crystal  space group  case  method  remark  surface formation energy [J/m2]
Ag2CuAl2 (10-11) surface  R-3m  9.9 Å thick film  r²SCAN  doubtful: the reference from which the result counts may be unsound  1.02
Ag2V3S6Te  P-62m  (10-10) surface, 9.4 Å film  PBEsol  -  1.15
WIr2Al  P4/mmm  (110) surface, 8.0 Å film  HSE06  doubtful: it includes the strain energy of another functional's geometry  3.22
Zr2Ni3CuGa2 (11-20) surface  P3m1  8.2 Å thick film  HSE06  doubtful: it includes the strain energy of another functional's geometry  2.01
MnN (110) surface  I4/m  15.8 Å thick film  OFR2  doubtful: it includes the strain energy of another functional's geometry  0.98
Cs2PbCl2At2 (100) surface  I4/mmm  8.5 Å thick film  HSE06  -  0.13
Sr2BeP2 (100) surface  Cmc2_1  7.9 Å thick film  HSEsol+SOC  doubtful: it includes the strain energy of another functional's geometry  0.99
Rb2NbO3F  I4mm  (100) surface, 8.0 Å film  LDA  doubtful: it includes the strain energy of another functional's geometry  0.76
Cs2PdAuO4 (010) surface  Amm2  5.2 Å thick film  r²SCAN  -  0.15
Au3Al2 (100) surface  Pnma  11.9 Å thick film  r2SCAN+D4  -  1.53
ordered InP0.25As0.75 (100) surface  Pmn2_1  8.5 Å thick film  PET-MAD-S 1.6 (machine-learned potential)  -  0.60
KUF6 (11-20) surface  R-3  11.5 Å thick film  PBEsol+SOC  -  0.05
MgCd3Zn2S6 (10-10) surface  P31m  17.9 Å thick film  r²SCAN  -  0.40
FePt4Ni3  I4/mmm  (100) surface, 3.8 Å film  HSEsol  doubtful: it includes the strain energy of another functional's geometry  2.35
Sc3Ag2Ga4 (110) surface  C2/m  11.8 Å thick film  HSE06  doubtful: it includes the strain energy of another functional's geometry  1.21
CoPd2 (001) surface  I4/mmm  22.2 Å thick film  r²SCAN  -  1.43
Ti5Au2Al  I4/mmm  (100) surface, 10.0 Å film  HSEsol  doubtful: it includes the strain energy of another functional's geometry  2.00
Hf2Ti3CN4 (110) surface  I4mm  4.4 Å thick film  PET-OMat-S (machine-learned potential)  -  1.29
Zr3IrGa5  P-62m  (10-10) surface, 23.0 Å film  HSE06  doubtful: it includes the strain energy of another functional's geometry  1.54
CsMnBiCl6 (11-20) surface  P312  6.8 Å thick film  MACE-MPA-0 (machine-learned potential)  -  0.10
MnP-type IrSi  Pnma  (110) surface, 8.4 Å film  r²SCAN  -  2.23
Sr2NiCu3Si2 (11-20) surface  P3m1  8.1 Å thick film  WC  doubtful: it includes the strain energy of another functional's geometry  1.37
Ta6Ni7  R-3m  (10-11) surface, 8.2 Å film  PBEsol  -  3.04
BaV2O6 (010) surface  C2/m  5.6 Å thick film  MS0  doubtful: it includes the strain energy of another functional's geometry  0.21
Nb3IrPt2 (110) surface  P4/mmm  7.9 Å thick film  HISS  doubtful: it includes the strain energy of another functional's geometry  2.97
Ba2SnTe3 (001) surface  C2/c  13.6 Å thick film  HSE06  -  0.28
MgAg2TiSe4 (100) surface  I-4  14.8 Å thick film  MACE-MPA-0 (machine-learned potential)  -  0.25
AuIn6Bi2 (110) surface  P2/m  7.6 Å thick film  r2SCAN+rVV10  doubtful: it includes the strain energy of another functional's geometry  0.47
Pb6S5Te (110) surface  P2/m  3.7 Å thick film  HSEsol+SOC  doubtful: it includes the strain energy of another functional's geometry  0.43
La2ScTe2S2 (100) surface  I4/mmm  7.2 Å thick film  LDA  doubtful: it includes the strain energy of another functional's geometry  0.70
TiAgAl2 (100) surface  I-4m2  5.8 Å thick film  EAM (force field)  -  1.05
NaAg4Cl5 (100) surface  I4/mmm  7.7 Å thick film  PBEsol  -  0.33